Computed values

| Formula | Space group | Theory | Result |
|---|---|---|---|
| SiS2 | P21/c | r2SCAN+rVV10, without spin-orbit coupling, averaged at 300 K, over all directions | avg. mh* 2.12 m0 |
| Li₃Zn₂Be₂Al₃S₁₀ | P2₁, no. 4 | r2SCAN, averaged at 300 K, over all directions | avg. mh* 1.67 m0 |
| 2H-CuScO₂ | P6₃/mmc, no. 194 | a calculation of effective masses (r2SCAN on HSE06's structure, without spin-orbit coupling) | avg. mh* 3.28 m0; effective hole mass mh* along the direction of smallest mass 2.43 m0; hole effective mass in the heaviest direction 11.18 m0; density of states effective mass of holes mdh 19.74 m0; splitting between the top two valence bands at the VBM 0.00 eV; minimum energy spacing between the highest and second-highest valence bands near the band edge 0.00 eV |
| BaPbS₂ | R3̄m, no. 166 | r2SCAN+rVV10, without spin-orbit coupling, averaged at 300 K, over all directions | avg. mh* 0.70 m0 |
| Ga₃Al₂O₆(AsO₄) | C2/m, no. 12 | r2SCAN+rVV10, averaged at 300 K | avg. mh* 5.53 m0 |
| Dy₃CdO₂(BH₄)₂Br₄F | Pm, no. 6 | r2SCAN+rVV10, averaged at 300 K | avg. mh* 2.87 m0 |
| hexagonal Dy(OH)₃ | P6₃/m, no. 176 | r2SCAN+rVV10, averaged at 300 K | avg. mh* 1.23 m0 |
| LiCuAl₂S₄ | P2₁, no. 4 | r2SCAN, averaged at 300 K, over all directions | avg. mh* 2.09 m0 |
| Cs₂PrTe₂I | P3̄m1, no. 164 | r2SCAN+rVV10, without spin-orbit coupling, averaged at 300 K, over all directions | avg. mh* 0.74 m0 |
| SbO(SO4)F | P21/c | r2SCAN+rVV10, averaged at 300 K | avg. mh* 14.11 m0 |
| GeSi₂O₆ | Pbcn, no. 60 | r2SCAN+rVV10, averaged at 300 K | avg. mh* 1.57 m0 |
| K₂SrTeI₂ | Ibam, no. 72 | r2SCAN+rVV10, without spin-orbit coupling, averaged at 300 K, over all directions | avg. mh* 1.24 m0 |
| rutile ZnF₂ | - | r2SCAN+rVV10, averaged at 300 K | avg. mh* 2.86 m0 |
| Sr₃As₂S₆ | P2₁/c, no. 14 | r2SCAN, without spin-orbit coupling, averaged at 300 K, over all directions | avg. mh* 2.62 m0 |
| SrMgS₂ | R3̄m, no. 166 | r2SCAN+rVV10, without spin-orbit coupling, averaged at 300 K, over all directions | avg. mh* 0.66 m0 |
| InGaF6 | R-3 | r2SCAN+rVV10, averaged at 300 K | avg. mh* 6.01 m0 |
| Rb₂TeO₃ | P2₁/c, no. 14 | r2SCAN+rVV10, without spin-orbit coupling, averaged at 300 K, over all directions | avg. mh* 4.01 m0 |
| BN | R3m, no. 160 | r2SCAN+rVV10, without spin-orbit coupling, averaged at 300 K, over all directions | avg. mh* 0.86 m0 |
| CsTl₃Mo₂O₈ | P3̄m1, no. 164 | r2SCAN+rVV10, without spin-orbit coupling, averaged at 300 K, over all directions | avg. mh* 3.06 m0 |
| HfSiO4 | I41/amd | r2SCAN, averaged at 300 K, over all directions | avg. mh* 2.42 m0 |
| Na₂BeSiSe₄ | I4̄, no. 82 | r2SCAN, averaged at 300 K, over all directions | avg. mh* 0.68 m0 |
| LiCa2Mg12Ni4AlO20 | P-1 | r2SCAN+U+rVV10, without spin-orbit coupling, averaged at 300 K, over all directions | avg. mh* 2.21 m0 |
| GaGeO₂(AsO₄) | C2, no. 5 | r2SCAN+rVV10, averaged at 300 K | avg. mh* 15.87 m0 |
| KNaAg₄V₂O₈ | P1̄, no. 2 | r2SCAN+rVV10, without spin-orbit coupling, averaged at 300 K, over all directions | avg. mh* 1.69 m0 |
| BaSrCdMoO₆ | P2₁, no. 4 | r2SCAN+rVV10, without spin-orbit coupling, averaged at 300 K, over all directions | avg. mh* 1.68 m0 |
| β-NaFeO2-type LiGaS₂ | - | r2SCAN, averaged at 300 K, over all directions | avg. mh* 1.17 m0 |
| Ag₃InF₆ | P2₁/c, no. 14 | r2SCAN+rVV10, averaged at 300 K | avg. mh* 18.24 m0 |
| TlGeCl₃ | Pna2₁, no. 33 | r2SCAN+rVV10, without spin-orbit coupling, averaged at 300 K, over all directions | avg. mh* 0.62 m0 |
| RbNaTeO₃ | P2₁/c, no. 14 | r2SCAN+rVV10, without spin-orbit coupling, averaged at 300 K, over all directions | avg. mh* 2.40 m0 |
| HgCl₂ | P4₂/mnm, no. 136 | r2SCAN+rVV10, averaged at 300 K | avg. mh* 0.96 m0 |
| GaAsO4 | Pnma | r2SCAN+rVV10, averaged at 300 K | avg. mh* 2.95 m0 |
| K2Bi2Ti3O10 | Aea2 | r2SCAN+rVV10, without spin-orbit coupling, averaged at 300 K, over all directions | avg. mh* 5.65 m0 |